{"compound": "monoclinic Fe₆Co", "space_group": "C2/m", "system": "-1.5% uniaxial strain along [001], other dimensions held", "method": "DFT (PBE)", "⟨dNN⟩ [Å]": 2.425, "shortest bond length from Co to its first coordination sphere [Å]": 2.425, "longest Co–neighbour distance in the first coordination sphere [Å]": 2.452}
{"compound": "trigonal PSe", "space_group": "P-3m1", "system": "+2.25% uniaxial strain along [11-20], other dimensions held", "method": "PBE+D3(BJ)", "⟨dNN⟩ [Å]": 2.503, "shortest bond length from P to its first coordination sphere [Å]": 2.351, "longest P–neighbour distance in the first coordination sphere [Å]": 2.675}
{"compound": "monoclinic PbSi₅Ge₄C₂", "space_group": "Cm", "system": "+1.5% biaxial strain in the (001) plane, other dimensions held", "method": "DFT (r2SCAN)", "⟨dNN⟩ [Å]": 2.156, "shortest bond length from Pb to its first coordination sphere [Å]": 2.405, "longest Pb–neighbour distance in the first coordination sphere [Å]": 2.676}
{"compound": "2H-silicon carbide", "system": "+1.5% biaxial strain in the (0001) plane, other dimensions held", "method": "DFT (PBE)", "⟨dNN⟩ [Å]": 1.913, "shortest bond length from C to its first coordination sphere [Å]": 1.913, "longest C–neighbour distance in the first coordination sphere [Å]": 1.915}